orthorhombic YTeBr [Pmmn, #59], point defect La(Y), 1 in 8 | HSE06+D3(BJ) | computed widest gap near the Fermi level 2.059 eV | computed gap between filled and empty levels 2.059 eV
trigonal CdZn2STe2 [P3m1, #156] | SevenNet-0 (machine-learned potential) | volume 28.4 Å³/atom
monoclinic ordered SnS1.5Se0.5 [C2/m, #12], 2D form, 1 layer | r²SCAN+D3(BJ) | ionization energy 6.58 eV
zincblende mercury(II) telluride, point defect Ca(Hg), 1 in 16 | HISS | computed widest gap near the Fermi level 0.555 eV | computed gap between filled and empty levels 0.555 eV; vs expt.: undoped HgTe (F-43m): band gap 0.0 eV (300 K)
cubic Nb15Rh [Pm-3m, #221] | BEEF-vdW | density of states within about 0.4 eV of the Fermi level 1.182 states/eV per atom
orthorhombic La3Pd [Pnma, #62] | PBEsol | elastic Debye temperature 158.1 K
BiTe2 [C2/m], sheet, 1 layer | r²SCAN+D3(BJ) | cleavage energy 0.38 J/m2
trigonal Ba2H3Br [P-3m1, #164], point defect O(H) (12-fold site), 16.7% O | DD-RSH-CAM | computed widest gap near the Fermi level 3.127 eV | computed gap between filled and empty levels 0.000 eV | net spin moment of the cell 1 μB | largest spin moment on one atom 0.721 μB
cubic SrMoF6 [Fm-3m, #225], point defect Va(Mo)^{0}, 32-atom cell | TM (remark: doubtful: the run may have ended in a false, metastable or unconverged electronic or spin state) | spin polarisation near the Fermi level 39.05 % | net spin moment of the cell 3.791 μB | largest spin moment on one atom 1.069 μB
rhombohedral Ta3Mo4 (0001) surface [R-3m, #166], 19.5 Å film | HISS (remark: doubtful: it includes the strain energy of another functional's geometry) | surface energy 4.09 J/m2
hexagonal La3Rh2In3 (10-10) surface [P-62m, #189], 13.2 Å film | PET-OMat-S (machine-learned potential) | surface energy 0.86 J/m2
trigonal Ba3SrTa2O9 [P-3m1, #164], point defect C(O) (6-fold site), 3.7% C | HSE06 | computed widest gap near the Fermi level 2.355 eV | computed gap between filled and empty levels 2.355 eV | net spin moment of the cell 2 μB
monoclinic ZrTi2Se6 [C2/m, #12] | r²SCAN+D3(BJ) | energy of formation -1.37 eV/atom
monoclinic ordered Fe2Se0.5S2.5 [C2, #5] | SevenNet-0 (machine-learned potential) (remark: doubtful: it relaxed to a cell whose proportions differ from the given one's by over 8%) | shear modulus (Hill average) 41.52 GPa | Young's modulus (Hill average) 108.1 GPa | highest zone-centre vibration of the computed cell 365.6 cm⁻¹ | energy of mixing from Fe2Se3 and Fe2S3 in the R-3c structure 1.379 meV/atom | Poisson's ratio (Hill average) 0.302 | longitudinal speed of sound in a polycrystal 5.241 km/s
tetragonal In2GaAs2Sb [I-4m2, #119] | MACE-MPA-0 (machine-learned potential) | elastic constant C44 30.45 GPa | Poisson's ratio (Hill average) 0.311 | Vickers hardness (empirical estimate) 3.171 GPa | longitudinal speed of sound in a polycrystal 3.801 km/s | transverse speed of sound in a polycrystal 1.990 km/s | elastic Debye temperature 213.8 K
monoclinic ordered In0.2Al0.2Ga0.6Sb [Cm, #8] | HSE06 (remark: doubtful) | extinction coefficient at 589 nm 0.918